| crystal | space group | functional | E_f [eV per atom] |
|---|---|---|---|
| Ag8TeSe2 | Cm | r²SCAN | -0.04 |
| C14H10CdN6Zn | Cccm | r2SCAN+rVV10 | 0.07 |
| monoclinic CsNpRhS3 | No. 11 | r2SCAN+rVV10 | -1.40 |
| Cs6Au3HBr2 | C2/m | r2SCAN+rVV10 | -0.81 |
| trigonal Mn8Ru3W | No. 156 | r²SCAN | 0.09 |
| ZnB2O4 | C2/c | r²SCAN | -2.29 |
| rhombohedral Ag3Bi2K2Rb | No. 166 | r2SCAN+rVV10 | -0.32 |
| tetragonal CaK2O7Ta2 | No. 139 | r²SCAN | -2.97 |
| triclinic CaBr2·4H2O | No. 2 | r2SCAN+rVV10 | -1.35 |
| monoclinic GeKO5W | No. 15 | r2SCAN+U | -2.08 |
| LiIrGa2 | Fm-3m | r²SCAN | -0.53 |
| triclinic Br2Cl6Tl3W | No. 2 | r2SCAN+U+rVV10 | -0.95 |